r2SCAN+rVV10 run on F2 adsorbed on Si(111), with one CH3 on each top Si atom, coverage 0.87 per nm², reacted: split into CH3F (with CH3 from the surface, unbound) and F (on Si), 1 F-F bond opened finished: shortest bond length between an F atom of the adsorbate and an Si atom of the surface = 1.64 Å, shortest bond length between an F atom of the adsorbate and an C atom of the surface = 1.39 Å